Simulation summary

LDA on PBEsol geometries gives randomly placed interstitial C atoms in CoSi2 (space group Fm-3m) (12.1 per 100 lattice sites, begun on the site that a DFT search chose, begun with parallel moments) (remark: the interstitials may not be on their most stable site; many defects may have changed form on relaxing; some light atoms bonded to each other; not fully relaxed) a change in energy per interstitial (if begun instead on the site that a learned potential chose) of 0.21 eV and a change in energy per interstitial (if begun instead near sites of Co, with those atoms pushed between the sites) of 0.32 eV. r²SCAN on PBEsol geometries gives randomly distributed O interstitials in titanium disilicide (space group Cmcm, no. 63) (3.0 per 100 lattice sites, begun on the site that a later DFT search found) a change in energy per interstitial (if begun instead on the site that a learned potential chose) of 0.19 eV.